Relaxed structures from a DFT study of the etch step (*O)3Si(OH) + H2O(g) → (*O)2Si(OH)2 + *OH (H2O breaking the Si-O back bond, with a neighbouring group of the surface as the proton's relay) on amorphous SiO2 with 4.1 OH per nm²

They can include metastable forms, forms that only their symmetry keeps from distorting, and reference structures, such as a clean host or a free molecule. Many lattices were held, and may come from another functional. Learned potentials proposed many of the starting structures, and made any amorphous part.

A slab (14 H, 61 O and 29 Si atoms), relaxed in r2SCAN+rVV10 with the first 34 atoms held:
104
Lattice="12.0481 0 0 -0.1842 12.0409 0 0 0 27.5" pbc="T T F"
H 6.495 8.504 6
H 1.397 2.37 6.221
H 5.891 4.253 6.189
H 11.44 11.547 6.235
O 0.269 11.591 6.618
O 0.771 2.226 6.933
O 8.161 3.645 7.092
H 10.633 4.226 7.212
Si 6.606 3.958 7.436
Si 6.571 8.685 7.449
Si 0.771 0.764 7.654
O 7.192 10.182 7.743
H 2.94 4.14 7.884
Si 9.444 3.98 8.027
O 5.941 2.668 8.148
O 7.549 7.546 8.092
O 5.076 8.57 8.086
O 2.237 0.405 8.21
O 6.488 5.182 8.481
O 9.145 0.083 8.704
O 11.695 0.874 8.784
O 9.067 5.368 8.81
O 3.884 10.753 8.875
O 9.703 2.679 8.951
Si 7.654 6.183 8.968
Si 7.948 10.878 9
Si 3.326 0.06 9.347
Si 10.2 1.178 9.301
Si 4.285 9.267 9.312
O 8.806 9.659 9.647
O 2.968 8.441 9.835
O 6.863 11.426 10.101
O 5.329 9.28 10.562
O 2.308 11.819 10.685
Si 3.012 4.296 9.331
O 3.012 5.893 9.462
O 4.472 1.164 9.661
Si 5.367 2.516 9.671
O 4.379 3.745 9.99
O 1.798 3.606 10.16
O 7.324 6.417 10.541
Si 2.855 7.022 10.574
O 6.53 2.634 10.81
O 10.355 1.092 10.903
Si 9.21 9.47 11.206
O 1.411 6.792 11.285
O 10.711 9.973 11.448
O 11.725 3.273 11.571
O 4.135 7.032 11.584
Si 1.293 3.314 11.674
O 9.015 7.955 11.708
Si 7.12 11.477 11.713
O 9.048 3.175 11.791
Si 10.453 2.347 11.932
Si 4.961 8.408 11.913
O 7.967 0.859 12.019
Si 7.61 2.428 12.009
Si 7.661 7.095 11.964
Si 2.012 0.293 12.135
O 8.202 10.358 12.093
O 1.957 1.925 12.219
O 0.336 11.792 12.339
O 6.409 8.004 12.491
O 1.683 4.575 12.659
Si 1.179 6.125 12.747
O 3.961 9.264 12.847
Si 11.448 10.563 12.756
O 5.893 11.304 12.758
O 7.952 6.081 13.189
O 11.706 6.156 13.346
O 0.262 9.305 13.308
O 2.759 11.637 13.264
O 10.73 1.803 13.422
O 7.13 2.745 13.522
O 1.965 7.161 13.736
O 10.384 11.18 13.822
Si 3.369 10.294 13.95
Si 1.183 8.467 14.349
Si 5.963 11.279 14.415
Si 10.302 0.633 14.455
Si 8.229 6.514 14.742
O 8.739 0.879 14.77
Si 11.195 6.633 14.829
O 9.707 7.242 14.783
Si 7.412 1.836 14.869
O 2.279 9.513 14.878
O 7.093 10.237 14.919
O 4.556 10.701 14.937
O 6.236 0.733 14.989
H 7.016 8.408 15.086
H 7.957 10.492 15.296
O 7.125 7.482 15.375
O 0.133 7.806 15.408
O 8.333 5.179 15.667
O 11.228 0.821 15.77
O 11.108 5.356 15.842
H 9.87 9.449 15.77
H 11.806 4.697 15.868
H 7.583 3.709 16.039
H 9.241 4.989 15.959
O 7.412 2.755 16.172
O 9.487 10.168 16.295
H 11.132 0.121 16.424
H 9.144 9.733 17.084

A slab (14 H, 61 O and 29 Si atoms), relaxed in r2SCAN+rVV10 with the first 34 atoms held:
104
Lattice="12.0481 0 0 -0.1842 12.0409 0 0 0 27.5" pbc="T T F"
H 6.495 8.504 6
H 1.397 2.37 6.221
H 5.891 4.253 6.189
H 11.44 11.547 6.235
O 0.269 11.591 6.618
O 0.771 2.226 6.933
O 8.161 3.645 7.092
H 10.633 4.226 7.212
Si 6.606 3.958 7.436
Si 6.571 8.685 7.449
Si 0.771 0.764 7.654
O 7.192 10.182 7.743
H 2.94 4.14 7.884
Si 9.444 3.98 8.027
O 5.941 2.668 8.148
O 7.549 7.546 8.092
O 5.076 8.57 8.086
O 2.237 0.405 8.21
O 6.488 5.182 8.481
O 9.145 0.083 8.704
O 11.695 0.874 8.784
O 9.067 5.368 8.81
O 3.884 10.753 8.875
O 9.703 2.679 8.951
Si 7.654 6.183 8.968
Si 7.948 10.878 9
Si 3.326 0.06 9.347
Si 10.2 1.178 9.301
Si 4.285 9.267 9.312
O 8.806 9.659 9.647
O 2.968 8.441 9.835
O 6.863 11.426 10.101
O 5.329 9.28 10.562
O 2.308 11.819 10.685
Si 3.013 4.296 9.33
O 3.002 5.892 9.467
O 4.472 1.166 9.662
Si 5.364 2.518 9.668
O 4.386 3.753 9.988
O 1.81 3.584 10.155
O 7.323 6.402 10.544
Si 2.844 7.022 10.579
O 6.533 2.634 10.802
O 10.363 1.094 10.9
Si 9.196 9.472 11.216
O 1.405 6.792 11.294
O 10.689 9.976 11.496
O 11.738 3.281 11.557
O 4.13 7.034 11.584
Si 1.306 3.313 11.674
O 8.996 7.956 11.71
Si 7.117 11.501 11.704
O 9.059 3.194 11.751
Si 10.462 2.365 11.909
Si 4.957 8.406 11.911
O 7.989 0.872 12.005
Si 7.629 2.442 11.983
Si 7.65 7.085 11.966
Si 2.01 0.283 12.14
O 8.178 10.362 12.105
O 1.953 1.915 12.223
O 0.334 11.779 12.36
O 6.406 8.005 12.484
O 1.705 4.573 12.646
O 5.874 11.378 12.737
Si 1.183 6.118 12.763
Si 11.453 10.548 12.799
O 3.985 9.272 12.859
O 7.915 6.085 13.214
O 0.276 9.299 13.336
O 2.761 11.626 13.271
O 10.713 1.822 13.402
O 11.72 6.147 13.363
O 7.172 2.767 13.503
O 1.987 7.16 13.732
O 10.4 11.185 13.879
Si 3.372 10.287 13.963
Si 1.191 8.443 14.375
Si 5.942 11.351 14.388
Si 10.331 0.656 14.453
Si 8.218 6.611 14.732
O 9.709 7.255 14.705
H 8.039 10.632 14.675
O 8.754 0.856 14.756
Si 7.455 1.858 14.845
Si 11.185 6.611 14.852
O 2.301 9.493 14.893
O 7.138 10.35 14.882
O 4.574 10.721 14.939
O 6.237 0.799 14.977
H 7.123 8.613 15.052
O 7.149 7.67 15.321
O 0.156 7.762 15.424
O 11.254 0.761 15.774
O 8.192 5.364 15.789
H 7.735 3.751 15.935
O 11.147 5.343 15.856
O 7.566 2.805 16.124
H 10.254 5.068 16.107
H 11.324 1.608 16.22
H 7.74 5.639 16.64
H 6.635 7.147 17.159
O 6.782 6.386 17.747
H 7.143 6.743 18.564

A slab (14 H, 61 O and 29 Si atoms), relaxed in r2SCAN+rVV10 with the first 34 atoms held:
104
Lattice="12.0481 0 0 -0.1842 12.0409 0 0 0 27.5" pbc="T T F"
H 6.495 8.504 6
H 1.397 2.37 6.221
H 5.891 4.253 6.189
H 11.44 11.547 6.235
O 0.269 11.591 6.618
O 0.771 2.226 6.933
O 8.161 3.645 7.092
H 10.633 4.226 7.212
Si 6.606 3.958 7.436
Si 6.571 8.685 7.449
Si 0.771 0.764 7.654
O 7.192 10.182 7.743
H 2.94 4.14 7.884
Si 9.444 3.98 8.027
O 5.941 2.668 8.148
O 7.549 7.546 8.092
O 5.076 8.57 8.086
O 2.237 0.405 8.21
O 6.488 5.182 8.481
O 9.145 0.083 8.704
O 11.695 0.874 8.784
O 9.067 5.368 8.81
O 3.884 10.753 8.875
O 9.703 2.679 8.951
Si 7.654 6.183 8.968
Si 7.948 10.878 9
Si 3.326 0.06 9.347
Si 10.2 1.178 9.301
Si 4.285 9.267 9.312
O 8.806 9.659 9.647
O 2.968 8.441 9.835
O 6.863 11.426 10.101
O 5.329 9.28 10.562
O 2.308 11.819 10.685
Si 3.003 4.292 9.333
O 2.988 5.887 9.491
O 4.472 1.166 9.661
Si 5.365 2.52 9.672
O 4.377 3.751 9.988
O 1.796 3.574 10.148
O 7.299 6.457 10.519
Si 2.833 7.028 10.591
O 6.52 2.646 10.82
O 10.358 1.095 10.901
Si 9.191 9.456 11.223
O 1.389 6.809 11.308
O 10.692 9.94 11.508
O 11.724 3.289 11.571
O 4.122 7.04 11.604
Si 1.292 3.31 11.67
Si 7.114 11.495 11.706
O 9.048 3.189 11.76
O 8.98 7.945 11.756
Si 10.449 2.361 11.919
Si 4.941 8.433 11.913
O 7.96 0.875 12.02
Si 7.614 2.449 12.009
Si 7.618 7.086 11.966
Si 2.005 0.278 12.141
O 8.191 10.371 12.099
O 1.928 1.91 12.221
O 0.345 11.735 12.362
O 6.389 8.043 12.497
O 1.72 4.576 12.63
O 5.867 11.33 12.724
Si 1.185 6.119 12.772
O 3.939 9.289 12.833
Si 11.448 10.521 12.814
O 7.712 5.977 13.131
O 2.771 11.655 13.276
O 10.707 1.805 13.404
O 0.237 9.26 13.382
O 7.171 2.777 13.534
O 11.76 6.118 13.468
O 2.012 7.158 13.734
H 4.99 6.058 13.848
O 10.407 11.179 13.887
Si 3.366 10.304 13.96
Si 1.207 8.439 14.396
Si 5.943 11.326 14.379
Si 10.317 0.647 14.464
Si 7.091 6.284 14.634
O 5.478 6.169 14.667
O 8.738 0.836 14.753
H 8.036 10.692 14.786
O 6.21 0.786 14.928
Si 7.438 1.838 14.866
O 2.295 9.517 14.887
O 7.141 10.348 14.893
O 4.579 10.692 14.931
H 7.317 8.59 14.974
Si 11.551 6.342 15.103
O 7.704 7.709 15.138
H 9.447 7.223 15.367
O 10.002 6.431 15.507
O 0.264 7.741 15.511
O 7.669 5.212 15.71
O 11.221 0.761 15.795
O 0.063 5.058 15.915
H 8.61 5.396 15.899
H 1.01 4.933 16.004
H 7.468 3.678 16.096
O 7.543 2.698 16.196
H 11.125 1.539 16.351

A slab (14 H, 61 O and 29 Si atoms), relaxed in r2SCAN+rVV10 with the first 34 atoms held:
104
Lattice="12.0481 0 0 -0.1842 12.0409 0 0 0 27.5" pbc="T T F"
H 6.495 8.504 6
H 1.397 2.37 6.221
H 5.891 4.253 6.189
H 11.44 11.547 6.235
O 0.269 11.591 6.618
O 0.771 2.226 6.933
O 8.161 3.645 7.092
H 10.633 4.226 7.212
Si 6.606 3.958 7.436
Si 6.571 8.685 7.449
Si 0.771 0.764 7.654
O 7.192 10.182 7.743
H 2.94 4.14 7.884
Si 9.444 3.98 8.027
O 5.941 2.668 8.148
O 7.549 7.546 8.092
O 5.076 8.57 8.086
O 2.237 0.405 8.21
O 6.488 5.182 8.481
O 9.145 0.083 8.704
O 11.695 0.874 8.784
O 9.067 5.368 8.81
O 3.884 10.753 8.875
O 9.703 2.679 8.951
Si 7.654 6.183 8.968
Si 7.948 10.878 9
Si 3.326 0.06 9.347
Si 10.2 1.178 9.301
Si 4.285 9.267 9.312
O 8.806 9.659 9.647
O 2.968 8.441 9.835
O 6.863 11.426 10.101
O 5.329 9.28 10.562
O 2.308 11.819 10.685
Si 3.003 4.292 9.333
O 2.983 5.887 9.496
O 4.472 1.167 9.661
Si 5.364 2.521 9.672
O 4.378 3.753 9.987
O 1.797 3.569 10.143
O 7.3 6.457 10.52
Si 2.829 7.03 10.596
O 6.52 2.646 10.821
O 10.36 1.097 10.901
Si 9.193 9.458 11.222
O 1.389 6.812 11.318
O 10.694 9.942 11.503
O 11.727 3.292 11.569
O 4.121 7.043 11.607
Si 1.296 3.312 11.667
Si 7.117 11.497 11.705
O 9.049 3.192 11.755
O 8.982 7.946 11.756
Si 10.452 2.365 11.915
Si 4.942 8.434 11.914
O 7.965 0.876 12.018
Si 7.618 2.45 12.007
Si 7.62 7.089 11.965
Si 2.006 0.282 12.139
O 8.192 10.372 12.098
O 1.933 1.912 12.219
O 0.343 11.746 12.359
O 6.392 8.045 12.496
O 1.728 4.577 12.621
O 5.87 11.336 12.726
Si 1.191 6.114 12.783
O 3.944 9.292 12.837
Si 11.451 10.526 12.807
O 7.717 5.982 13.133
O 2.77 11.656 13.275
O 10.705 1.812 13.402
O 0.25 9.27 13.369
O 7.182 2.776 13.535
O 11.757 6.106 13.471
O 2.007 7.166 13.739
H 4.987 6.043 13.879
O 10.405 11.176 13.881
Si 3.37 10.31 13.96
Si 1.211 8.451 14.393
Si 5.947 11.331 14.38
Si 10.326 0.646 14.457
Si 7.101 6.293 14.636
O 5.49 6.189 14.684
O 8.748 0.833 14.758
H 8.039 10.696 14.783
O 6.221 0.789 14.933
Si 7.451 1.838 14.867
O 2.3 9.524 14.891
O 7.144 10.351 14.892
O 4.581 10.701 14.933
H 7.33 8.597 14.973
Si 11.56 6.362 15.092
O 7.718 7.717 15.141
H 9.45 7.239 15.384
O 10.017 6.454 15.53
O 0.249 7.772 15.506
O 7.688 5.219 15.706
O 11.247 0.755 15.778
O 0.191 5.08 15.815
H 8.632 5.401 15.882
H 7.48 3.683 16.09
O 7.56 2.704 16.194
H 11.247 1.582 16.266
H 0.505 5.189 16.716

A slab (14 H, 61 O and 29 Si atoms), relaxed in r2SCAN+rVV10 with the first 34 atoms held:
104
Lattice="12.0481 0 0 -0.1842 12.0409 0 0 0 27.5" pbc="T T F"
H 6.495 8.504 6
H 1.397 2.37 6.221
H 5.891 4.253 6.189
H 11.44 11.547 6.235
O 0.269 11.591 6.618
O 0.771 2.226 6.933
O 8.161 3.645 7.092
H 10.633 4.226 7.212
Si 6.606 3.958 7.436
Si 6.571 8.685 7.449
Si 0.771 0.764 7.654
O 7.192 10.182 7.743
H 2.94 4.14 7.884
Si 9.444 3.98 8.027
O 5.941 2.668 8.148
O 7.549 7.546 8.092
O 5.076 8.57 8.086
O 2.237 0.405 8.21
O 6.488 5.182 8.481
O 9.145 0.083 8.704
O 11.695 0.874 8.784
O 9.067 5.368 8.81
O 3.884 10.753 8.875
O 9.703 2.679 8.951
Si 7.654 6.183 8.968
Si 7.948 10.878 9
Si 3.326 0.06 9.347
Si 10.2 1.178 9.301
Si 4.285 9.267 9.312
O 8.806 9.659 9.647
O 2.968 8.441 9.835
O 6.863 11.426 10.101
O 5.329 9.28 10.562
O 2.308 11.819 10.685
Si 3.009 4.295 9.331
O 2.991 5.891 9.469
O 4.47 1.167 9.662
Si 5.364 2.52 9.671
O 4.381 3.753 9.988
O 1.805 3.583 10.157
O 7.311 6.448 10.524
Si 2.847 7.023 10.58
O 6.525 2.641 10.814
O 10.36 1.094 10.902
Si 9.197 9.46 11.221
O 1.403 6.789 11.298
O 10.695 9.953 11.509
O 11.732 3.283 11.572
O 4.137 7.033 11.578
Si 1.301 3.307 11.674
O 8.995 7.947 11.748
Si 7.117 11.494 11.705
O 9.051 3.189 11.757
Si 10.452 2.362 11.916
Si 4.951 8.413 11.912
O 7.962 0.875 12.025
Si 7.616 2.45 12.004
Si 7.629 7.094 11.964
Si 2.012 0.276 12.143
O 8.196 10.374 12.099
O 1.938 1.908 12.227
O 0.349 11.744 12.373
O 6.413 8.061 12.486
O 1.716 4.564 12.654
O 5.869 11.333 12.724
Si 1.2 6.118 12.766
O 3.951 9.273 12.836
Si 11.446 10.532 12.818
O 7.744 6.009 13.152
O 2.779 11.644 13.274
O 10.706 1.814 13.408
O 0.23 9.269 13.393
O 7.173 2.784 13.528
O 11.77 6.107 13.461
O 2.011 7.166 13.726
O 10.404 11.193 13.89
Si 3.375 10.291 13.954
Si 1.205 8.44 14.395
Si 5.943 11.33 14.376
Si 10.313 0.659 14.468
O 5.533 6.255 14.578
Si 7.149 6.336 14.649
O 8.736 0.856 14.769
H 8.042 10.731 14.79
O 6.205 0.791 14.926
Si 7.427 1.85 14.862
O 2.301 9.511 14.886
O 7.154 10.368 14.896
O 4.585 10.685 14.931
H 7.391 8.635 14.972
Si 11.569 6.324 15.094
O 7.774 7.754 15.159
H 5.052 6.199 15.407
H 9.505 7.246 15.434
H 0.813 4.53 15.507
O 10.032 6.431 15.547
O 0.264 7.732 15.507
O 7.694 5.249 15.735
O 11.213 0.776 15.803
O 0.092 5.035 15.89
H 8.64 5.414 15.925
H 7.478 3.702 16.077
O 7.506 2.722 16.189
H 11.042 1.503 16.407

A slab (14 H, 61 O and 29 Si atoms), relaxed in r2SCAN+rVV10 with the first 34 atoms held:
104
Lattice="12.0481 0 0 -0.1842 12.0409 0 0 0 27.5" pbc="T T F"
H 6.495 8.504 6
H 1.397 2.37 6.221
H 5.891 4.253 6.189
H 11.44 11.547 6.235
O 0.269 11.591 6.618
O 0.771 2.226 6.933
O 8.161 3.645 7.092
H 10.633 4.226 7.212
Si 6.606 3.958 7.436
Si 6.571 8.685 7.449
Si 0.771 0.764 7.654
O 7.192 10.182 7.743
H 2.94 4.14 7.884
Si 9.444 3.98 8.027
O 5.941 2.668 8.148
O 7.549 7.546 8.092
O 5.076 8.57 8.086
O 2.237 0.405 8.21
O 6.488 5.182 8.481
O 9.145 0.083 8.704
O 11.695 0.874 8.784
O 9.067 5.368 8.81
O 3.884 10.753 8.875
O 9.703 2.679 8.951
Si 7.654 6.183 8.968
Si 7.948 10.878 9
Si 3.326 0.06 9.347
Si 10.2 1.178 9.301
Si 4.285 9.267 9.312
O 8.806 9.659 9.647
O 2.968 8.441 9.835
O 6.863 11.426 10.101
O 5.329 9.28 10.562
O 2.308 11.819 10.685
Si 2.984 4.281 9.338
O 2.883 5.87 9.518
O 4.458 1.174 9.655
Si 5.347 2.526 9.66
O 4.382 3.774 9.973
O 1.813 3.514 10.154
O 7.369 6.417 10.55
Si 2.896 7.031 10.609
O 6.505 2.609 10.798
O 10.283 1.051 10.905
Si 9.198 9.499 11.208
O 11.698 3.165 11.458
O 1.547 6.977 11.466
O 4.263 6.974 11.495
O 10.661 10.079 11.471
Si 1.248 3.269 11.659
O 9.08 7.967 11.705
Si 7.075 11.472 11.711
O 8.995 3.164 11.751
Si 10.399 2.337 11.9
Si 5.025 8.361 11.889
Si 7.568 2.422 12.004
Si 7.732 7.083 11.969
Si 1.999 0.259 12.149
O 7.912 0.845 12.084
O 8.139 10.329 12.103
O 1.935 1.896 12.249
O 11.328 5.922 12.416
H 10.76 6.702 12.425
O 0.323 11.773 12.423
O 6.475 7.983 12.493
O 1.513 4.582 12.607
Si 0.866 6.094 12.646
O 5.821 11.286 12.721
O 3.99 9.143 12.84
Si 11.336 10.624 12.835
O 8.106 6.094 13.19
O 2.753 11.531 13.234
O 10.648 1.865 13.415
O 7.055 2.783 13.496
O -0.03 9.303 13.457
O 10.246 11.291 13.849
Si 3.325 10.163 13.909
O 1.18 6.958 13.996
Si 5.875 11.272 14.376
Si 10.216 0.74 14.492
Si 0.866 8.467 14.516
H 7.976 10.504 14.558
Si 8.41 6.51 14.736
O 2.214 9.334 14.742
O 9.82 7.346 14.809
O 6.141 0.739 14.926
O 8.672 1.024 14.861
Si 7.28 1.89 14.859
O 7.09 10.301 14.89
O 4.51 10.608 14.913
H 7.038 8.29 15.065
O 7.238 7.403 15.404
O 8.571 5.141 15.612
O 11.169 0.786 15.795
O 0.011 8.345 15.885
H 7.532 3.742 16.008
O 7.167 2.846 16.138
Si 10.504 7.985 16.146
H 11.058 1.507 16.418
H 9.143 5.292 16.38
O 9.778 9.355 16.619
H 8.823 9.327 16.739
O 10.354 6.775 17.247
H 10.607 6.954 18.156
